First-principles data

formula & space group & case & theory & remark & lowest principal value of the elastic dipole tensor for q = -1, E_F = E_VBM (positive = expansive) [eV] & second-largest principal value of the elastic dipole tensor P_ij at q = -1 with the Fermi level at the valence band edge (positive sign for expansion) [eV] & elastic dipole tensor, max. principal value (q = -1, E_F at VBM, > 0 for expansion) [eV] \\
\hline
alpha-alumina & R-3c & Cd(Al), lowest-energy configuration for each charge state & HSEsol & not checked against measurements & 10.1 & 24.8 & 24.8 \\